[rev-vdW-DF2] Nb(cyclo[CCHCHCHCH])(CO)4 adsorbed on Si-terminated NbSi2(10-12) (remark: the surface itself rearranges; some starts fell apart, so it may be short-lived): nearest surface Si distance from adsorbate Nb = 2.81 Å, shortest bond from adsorbate Nb to surface Nb = 3.11 Å, nearest surface Si distance from adsorbate C = 1.88 Å, nearest surface Nb distance from adsorbate C = 2.23 Å, nearest surface Nb distance from adsorbate O = 2.16 Å, nearest surface Si distance from adsorbate O = 1.73 Å